First-principles data

Compound  Symmetry  Functional  Formation energy [eV per atom]
Hf2N2Se  P63/mmc, #194  PBEsol  -1.82
LaZnGa2Al4  P4/mmm, #123  PET-MAD-S 1.6 (machine-learned potential)  -0.36